First-principles data

crystal	space group	case	method	calculated max. energy gap near EF [eV]	calculated HOMO-LUMO energy gap ΔEHL [eV]
Y3In3Ga2N8	Pm	-	DFT-PBEsol	0.748	0.748
CoAuS2	P6_3/mmc	Pb at the Co position, 1 out of 8	mBEEF	0.322	0.000